Computed values

With a fit to the RPA's screening (on r2SCAN's bands), we obtain for Cs₂Te₂S (Cc) a screening parameter μ of 1.10 Å⁻¹.